Simulation summary

the reaction H2* + Cl* → HCl* + H* on Al/Rh-terminated RhAl(110) precovered with 6.9 Cl per nm², 1.01 nm² cell by harmonic transition-state theory on r2SCAN+rVV10//rev-vdW-DF2 (remark: the same calculation in rev-vdW-DF2 missed its lab check on clean surfaces' barriers) => lg(kf/s⁻¹) at 200 °C, site-normalised, unit coverages 3.0, lg(kf/s⁻¹) at 300 °C, site-normalised, unit coverages 4.7, lg(kf/s⁻¹) at 400 °C, site-normalised, unit coverages 5.9
Ag (Fm-3m), [111] tensile deformation with full transverse and shear relaxation by r²SCAN (remark: past the first instability in r2SCAN) => relative change in volume ΔV/V0 under 22.5% tensile strain 14.3 %, relative change in volume ΔV/V0 under 23.8% tensile strain 15.3 %, relative change in volume ΔV/V0 under 25% tensile strain 16.2 %
C vacancy near the interface of a SiO2 layer on 4H-SiC(11-20), at a depth of 5.3 Å in the 4H-SiC from interface 1, site bound to 4 Si by r²SCAN (remark: one site in one model; shallow levels aren't counted) => stable charge state in the p-type limit (EF at the top of the 4H-SiC valence band) 2 e, q at EF = E_CBM (4H-SiC) -2 e
Ni(CH2CHCH2)2* + O* → Ni(CH2CHCH2)* + CH2CHCH2O* step on the (111) surface of Ni by harmonic transition-state theory on rev-vdW-DF2 (remark: this method missed its lab check on barriers; the saddle is only one stage's, and another may be higher; DFT didn't follow the whole path) => lg(kf/s⁻¹) at 200 °C, site-normalised, unit coverages -1.2, lg(kf/s⁻¹) at 300 °C, site-normalised, unit coverages 1.4, lg(kf/s⁻¹) at 400 °C, site-normalised, unit coverages 3.2, 300 °C reverse rate constant per site at unit coverages, log10(k/s⁻¹) 5.8
monoclinic HfO2(001) on amorphous SiO2, O vacancy (charge 0; 5.9 Å into the monoclinic HfO2 from the interface; nearest its centre are Hf at 2.0 Å, Hf at 2.0 Å and Hf at 2.1 Å) in a stack by PBEsol on HSE06 geometries (remark: atoms' shifts narrowly missed their lab check; one small model of the interface) => change in Hf 4f binding energy on introducing the defect (initial-state model, 2-atom average at 2.0 Å from the defect centre) -0.01 eV, initial-state contribution to the defect-induced Hf 4f binding-energy shift of an atom 2.1 Å from the defect's center -0.29 eV, change in O 1s binding energy on introducing the defect (initial-state model, 2-atom average at 2.5 Å from the defect centre) 0.17 eV, initial-state contribution to the defect-induced O 1s binding-energy shift of an atom 2.6 Å from the defect's center 0.18 eV, initial-state contribution to the defect-induced O 1s binding-energy shift of an atom 2.7 Å from the defect's center 0.09 eV, initial-state contribution to the defect-induced O 1s binding-energy shift of an atom 2.8 Å from the defect's center 0.09 eV
Rh(cyclo[C(CH2)CHCHCHCH])/Rh(211) with a preadsorbed O coverage of 5.6 atoms nm⁻², lateral cell area: 1.07 nm² by rev-vdW-DF2 (remark: this method missed its lab check on clean surfaces; an adsorbate's ring lies on the surface, and has nearly left its metal; the search may have missed a lower arrangement of the layer; it binds differently on the clean surface) => ΔE_ads relative to the clean surface (positive = weaker adsorption) 0.70 eV
reaction AlH3(N(CH3)3)* → AlH3* + N(CH3)3* on Al-terminated Al3Ta(110) precovered with 15.1 F per nm², lateral cell area: 1.4 nm² by rev-vdW-DF2 (remark: this method missed its lab check on clean surfaces' barriers; the surface itself rearranges; the layer rearranges into a lower form than its reference; an adsorbed state may be short-lived; the layer has a lower arrangement that the search missed; counts from the reactant's rearranged layer; the top may be too high, as its layer is in a higher form than the reactant's; the search may have missed a lower arrangement of the layer; may include a further rebuilding of the surface; only an estimate, as no saddle converged) => energy barrier for the surface reaction from the adsorbed initial state 0.70 eV
AlH3(N(CH3)3) adsorbed on Al/Ir-terminated IrAl(110) precovered with 15.6 Ir per nm², lateral cell area: 1.02 nm² by rev-vdW-DF2 (remark: a bond is so stretched that an adsorbate may be little more than its pieces; an adsorbed state may be short-lived; it may split as it lands) => net adsorbate charge (Bader partitioning of the electron density) 1.35 e, ΔΦ (after minus before adsorption) -2.76 eV, harmonic ν_max of the adsorbate 3045 cm-1
neutral aqueous hydrolysis of Zn(OH)(H2O)2–SH (a cluster mimicking ZnS) at the Zn–S bond, model with 3 extra explicit waters, bond hydrolysis in pure water by ωB97M-V/C-PCM//B3LYP-D4 (remark: this method missed its lab check; includes the metal's uptake of water; the metal may hold too few waters) => ΔGRC relative to isolated reactants (T = 25 °C) -20.8 kJ/mol, Gibbs free energy of the transition state (Zn–O formation, Zn–S cleavage) relative to the separated reactants at 25 °C 42.1 kJ/mol, relative free energy of the product complex (PC) at 25 °C, with the sum of the isolated reactants set to zero 35.8 kJ/mol
amorphous SiO2 with 4.1 OH per nm², reaction O-H* + O-Fe(C5H5)* → (O)2Fe* + CpH (later ligand exchange; following O-H* + FeCp2 → O-Fe(C5H5)* + CpH; the grafted Fe is bonded to one O and one OH of the surface), 1.45 nm² cell by HSE06-D3(BJ)//r2SCAN+rVV10 (remark: not checked against measurements; its electronic state is in doubt; may be largely strain; one patch of a glass that a learned potential made) => reaction energy including product desorption 0.96 eV
Ga2O3 in the amorphous state, Ga atom (neighbours O at 1.85, 1.86, 1.92 and 1.96 Å; nearest metal Ga at 3.03 Å; 3.26 Å from the defect) at interstitial H (charge +1; as a hydroxyl; nearest metals Ga at 2.4 Å, Ga at 2.5 Å, Ga at 2.8 Å, Ga at 3.0 Å and Ga at 3.1 Å) by HSE06 on r2SCAN geometries (remark: such values missed their lab check; a learned potential made the glass; includes a lasting rearrangement of the glass) => ⁷¹Ga quadrupole coupling C_Q (eQV_zz/h) 16.1 MHz, electric field gradient asymmetry parameter 0.62
clean anatase TiO2(101) surface, N atom (bonded to 2 C and Si) of intact adsorbed SiH(NMe2)3, coverage = 0.86/nm2 by HSE06 ΔSCF on r2SCAN+rVV10 geometries (remark: not checked against measurements; at best metastable, as a reacted form is lower) => shift in nitrogen 1s binding energy from that of nitrogen bonded to 2 C and Si in tris(dimethylamino)silane vapour 0.63 eV
surface-hydroxylated bixbyite-structured In2O3(111) bearing 3.4 bridge-bonded OH per nm², surface O atom (bonded to In, and to Ti of the adsorbate; 0.7 Å above the adsorbate-free surface's top heavy atom) beside the adsorbed product of the step O-H* + Ti(NMe2)4 → O-Ti(NMe2)3* + HNMe2, coverage = 0.56/nm2 by r2SCAN ΔSCF on r2SCAN+rVV10 geometries (remark: its lab check passed, but had no case like this; the product may have lower forms) => EB(O 1s) (adsorbate-free surface E_vac = 0, calibrated to one experimental line) 534.27 eV, O 1s chemical shift referenced to the substrate's own O 1s line 0.40 eV, O 1s XPS shift due to initial-state effects, measured from the substrate's own peak 0.21 eV, final-state relaxation term in BE(O 1s) − BE(substrate O 1s) 0.19 eV
hydrolytic Si–N scission mediated by aqueous HF in a Si(NH2)3-NH2 cluster representing silicon nitride, explicit solvation by 3 further H2O, 1 mol dm⁻³ etchant, by an associative mechanism by DLPNO-CCSD(T)/CBS//B3LYP-D4 plus ωB97M-V/SMD solvation (remark: this method missed its lab check; the change with temperature is unreliable; another of the molecules may react from a side branch more easily; ωB97M-V's Si-N barriers are far below those from measured etch rates) => log10 of the per-bond transition state theory rate in s⁻¹ at 80 °C in 1 M etchant 6.0
amorphous In-Ga-Zn oxide (In:Ga:Zn = 2:1:2), Zn atom (bonded to 4 O; 2.87 Å from the defect) at interstitial H (charge -1; as H on metal; nearest metals In at 1.8 Å, In at 2.2 Å, Ga at 2.7 Å, Zn at 2.8 Å and Ga at 2.9 Å) by LAK on r2SCAN geometries (remark: such values missed their lab check; a learned potential made the glass; usually not the lowest form at this charge) => C_Q(⁶⁷Zn) 15.7 MHz
Ru/Si-terminated CsCl-type RuSi(110) precovered with 10.3 F per nm², with HF adsorbed, lateral cell area: 0.97 nm² by r2SCAN+rVV10//rev-vdW-DF2 (remark: the same calculation in rev-vdW-DF2 missed its lab check on clean surfaces; the surface itself rearranges; the layer rearranges into a lower form than its reference; the layer has a lower arrangement that the search missed; the search may have missed a lower arrangement of the layer; may include a further rebuilding of the surface; the layer is metastable) => chemisorption or physisorption energy (negative if bound) -0.62 eV
a-Ga-Zn-O (cation ratio Ga:Zn = 1:2), Ga atom (with a share of the trapped electrons; neighbours O at 1.87, 1.89 and 1.93 Å; nearest metal Zn at 2.43 Å; 4.1 Å from the defect) at interstitial H (charge -1; as a hydroxyl; nearest metals Ga at 2.3 Å, Zn at 2.4 Å, Zn at 2.6 Å, Zn at 2.7 Å and Zn at 3.0 Å) by r2SCAN ΔSCF (remark: not checked against measurements; a learned potential made the glass; metals trap two of the electrons, and in HSE06 such forms are almost never as stable as charge +1; includes a lasting rearrangement of the glass; without the cell's charged background, about 0.2 eV higher per unit of positive charge) => Ga 2p core-level binding energy shift relative to the Ga average in the defect-free film -0.96 eV
polar orthorhombic (Pca21) ZrO2 with Sc on 6.25% of the cation sites and Mo on 3.12% of the cation sites, 0 GPa, one Zr29Sc2MoO64 quasirandom supercell, spatially uniform +P to −P switching, tetragonal pathway by r²SCAN (remark: not checked against measurements) => ΔEsw (switching barrier) 30.7 meV per formula unit, energy of the switched state referenced to the as-built state, dopants staying on the same sites -0.3 meV per formula unit, half the switched polarization along c 50.3 μC cm⁻²
a regular Ga-O bond near the interface of Al2SiO5 on GaN(0001), 0.1 Å into the amorphous Al2SiO5 from interface 1, the Ga face, (0001), of GaN against Al2SiO5, total charge 0, reaction: Ga-O + H2 → Ga-H + H-O by RPBE (remark: one path at one site in one model; the products have a lower arrangement; not checked against measurements) => ETS − EFS 0.16 eV, EFS − EIS 1.10 eV
Al8SbAs7 (F-43m), interstitial Pd, an ordered alloy, in the growth that favours it most, with chemical potentials relative to the elements of -1.31 eV for Pd by r2SCAN with HSE06 band edges (remark: a lower state may be missing; the defect may not keep this charge in a larger cell; not checked against measurements) => charge-state +2 formation energy (EF at the VB maximum) 2.20 eV, charge-state -1 formation energy (EF at the VB maximum) 4.06 eV, charge-state -2 formation energy (EF at the VB maximum) 6.22 eV
BH3* → BH2* + H* on Ir(211) precovered with 14.6 F/nm², lateral cell area: 1.09 nm² by harmonic transition-state theory on rev-vdW-DF2 (remark: this method missed its lab check on clean surfaces' barriers; the layer rearranges into a higher form than its reference, and a lower one may exist; the layer has a lower arrangement that the search missed; the barrier may be far too high, as the path may not begin at the reactant's lowest pose; the saddle has no imaginary mode on a rigid slab; the saddle is mainly another motion than the bond's breaking) => log10(kf/s⁻¹) at 200 °C 10.1, log10(kf/s⁻¹) at 300 °C 10.6, log10(kf/s⁻¹) at 400 °C 11.0
InP (110) surface, no adsorbates, etch step *InCl + Cl2(g) → *InCl-Cl + Cl (on 1 P), where Cl is shared with In (Cl2 splitting its Cl-Cl bond; once the site has reacted with 1 Cl2), A = 1.47 nm² per surface cell by r2SCAN+rVV10 (remark: not checked against measurements; a barrierless path may exist; a higher saddle may lie on the way; a lower path may exist; the saddle covers only a later part of the step; the saddle covers only part of the step) => Eb,rev 0.06 eV
perovskite CaTiO3 supercell of 8 formula units with 1 Ca replaced by La and another 1 by Li, most stable configuration found, stress-free, Pm symmetry, pseudocubic setting (a ≤ b ≤ c) by GGA-PBEsol (remark: the same calculation in r2SCAN+rVV10 missed its lab check; the perovskite cell's tilts and polarity may come from its cation order; the cell is polar, so this may be a frozen ferroelectric's response) => frequency of the a-polarised soft phonon 93 cm-1, ω_soft (E ∥ b) 88 cm-1, frequency of the c-polarised soft phonon 213 cm-1, soft-mode fraction of the ionic dielectric constant along a 0.32, soft-mode share of the b-axis lattice permittivity 0.14, c-axis soft-mode contribution normalized to the c-axis ionic dielectric constant 0.13
a-In-Ga-O (cation ratio In:Ga = 1:1), O atom (bonded to 1 In and 2 Ga; 3.74 Å from the defect) at interstitial H (charge +1; as a hydroxyl; nearest metals In at 2.6 Å, In at 2.6 Å, In at 3.0 Å, In at 3.4 Å and In at 3.4 Å) by HSE06 on r2SCAN geometries (remark: such values missed their lab check; a learned potential made the glass) => ¹⁷O quadrupole coupling C_Q (eQV_zz/h) 5.25 MHz
a-Ga-Zn-O (cation ratio Ga:Zn = 5:1), O atom (bonded to 2 Ga and 1 Zn; to 3 Ga without the defect; 3.43 Å from the defect) at interstitial H (charge -1; as a hydroxyl; nearest metals Ga at 2.4 Å, Zn at 2.5 Å, Zn at 2.5 Å, Ga at 2.6 Å and Ga at 2.7 Å) by LAK on r2SCAN geometries (remark: such values missed their lab check; a learned potential made the glass; metals trap two of the electrons; includes a lasting rearrangement of the glass; the sign means little, as η is near 1) => ¹⁷O quadrupole coupling C_Q (eQV_zz/h) -2.69 MHz
adsorbate-free Pt(111), C atom (bonded to H and 2 O) of intact adsorbed HCOOH, coverage = 0.94/nm2 by r2SCAN ΔSCF on r2SCAN+rVV10 geometries => C 1s core-level binding energy (CLBE, Fermi-level reference, aligned to one measured peak) 287.60 eV
intermetallic OsAl (Pm-3m), point defect He_i, in a 1 bar helium atmosphere, barring compound formation by r2SCAN+rVV10 on rescaled r2SCAN geometries (remark: not checked against measurements) => base-10 logarithm of the solid solubility of helium at 100 °C in atoms per matrix atom -74.1, base-10 logarithm of the solid solubility of helium at 400 °C in atoms per matrix atom -43.7, base-10 logarithm of the solid solubility of helium at 800 °C in atoms per matrix atom -29.7
low-density amorphous SiO2 with a single Co interstitial, charge state +1, averaged over cells by r2SCAN+rVV10 on r2SCAN geometries (remark: not checked against measurements; the glass is a bond-switching model) => activation barrier for moving 10 Å from the ground-state site 0.69 eV
bare Mo(110), band of the C-H stretch of CH3 bonded to N (the higher in wavenumber of 2 such; 2 modes per cell) at the reacting site before the step NMe2* + H* → HNMe2 (earlier: HNMe2 dissociates at a bond to H), 1.1 nm² cell by r2SCAN+rVV10 (remark: such values missed their lab check in r2SCAN+rVV10) => harmonic wave number of the lowest-energy mode in the band 2977 cm-1, position of the band's highest-lying mode in the harmonic approximation 2982 cm-1
single P adatom on unpassivated W-terminated WC(0001) by rev-vdW-DF2 (remark: not checked against measurements) => E_ads (vs. isolated atom, negative = bound) -5.826 eV
gas-phase ligand exchange between VCl4 and Al(CH3)3 to form V(CH3)Cl3 and Al(CH3)2Cl by transition-state theory with Eckart tunneling on r2SCAN-D4//ωB97X-D3(BJ) (remark: not checked against measurements; part of the path wasn't followed, so the barrier may be higher; overstated, as the saddle lies below the reactants) => log₁₀ of the rate coefficient in cm³ molecule⁻¹ s⁻¹ at 100 °C in the high-pressure limit -12.6, log₁₀ of the rate coefficient in cm³ molecule⁻¹ s⁻¹ at 200 °C in the high-pressure limit -13.0, log₁₀ of the rate coefficient in cm³ molecule⁻¹ s⁻¹ at 300 °C in the high-pressure limit -13.2, log₁₀ of the rate coefficient in cm³ molecule⁻¹ s⁻¹ at 400 °C in the high-pressure limit -13.3
pristine Co(0001) surface, reaction AlMe3 → AlMe2* + Me* (dissociative adsorption), lateral cell area of 0.84 nm² by r2SCAN+rVV10 (remark: other bonds change too) => Bader partial charge of the reacting aluminum atom at the transition state 2.16 e, Bader partial charge of the reacting carbon atom at the transition state -0.62 e